First-principles data

r2SCAN meta-GGA gives YSc2S4 (yttrium scandium sulfide) in Cmmm a bulk modulus of 72 GPa.

r2SCAN meta-GGA predicts that MnFeAs (manganese iron arsenide) in P-62m has a bulk modulus of 85 GPa.